{"formula": "IrSnSe4", "sg": "P2/m", "xc": "LDA", "remark": "doubtful: it includes the strain energy of another functional's geometry", "formation energy per atom [eV/atom]": -0.36}
{"formula": "FeZn4Zr5", "sg": "P4/mmm", "xc": "PBEsol", "formation energy per atom [eV/atom]": -0.28}
{"formula": "AgCuIr2Ni12", "sg": "Cmmm", "xc": "PBEsol", "formation energy per atom [eV/atom]": 0.09}
{"formula": "Ca2Ti2S3O3", "sg": "Fmm2", "xc": "PBEsol", "formation energy per atom [eV/atom]": -2.38}
{"formula": "Al2SSe2", "sg": "Cc", "xc": "HSE06", "remark": "doubtful: it includes the strain energy of another functional's geometry", "formation energy per atom [eV/atom]": -1.05}
{"formula": "Au3Sn4", "sg": "C2/m", "xc": "PBEsol", "formation energy per atom [eV/atom]": -0.19}
{"formula": "AlMg2Ru", "sg": "P6_3/mmc", "xc": "HSE06", "remark": "doubtful: it includes the strain energy of another functional's geometry", "formation energy per atom [eV/atom]": -0.27}
{"formula": "NbOI2", "sg": "C2/m", "xc": "MACE-MPA-0+D3(BJ) (machine-learned potential)", "formation energy per atom [eV/atom]": -1.56}